First-principles data

| Crystal | Symmetry | Case | Theory | Remark | Result |
|---|---|---|---|---|---|
| NbSi2 | P6222, no. 180 | nitrogen in an interstitial position (N_i) | PBEsol | not checked against measurements | formation energy relative to that of N's most stable site (extreme Nb-rich limit, where a native defect costs no energy) 0.00 eV; formation energy relative to that of N's most stable site (extreme Si-rich limit, where a native defect costs no energy) 0.56 eV; formation energy relative to that of N's most stable site (chemical potentials midway between their two extremes) 0.00 eV |
| Re2Al | I4/mmm, no. 139 | off-center N_Al | RPBE | not checked against measurements | formation energy relative to that of N's most stable site (extreme Re-rich limit, where a native defect costs no energy) 0.78 eV; formation energy relative to that of N's most stable site (extreme Al-rich limit, where a native defect costs no energy) 2.52 eV; formation energy relative to that of N's most stable site (chemical potentials midway between their two extremes) 1.65 eV |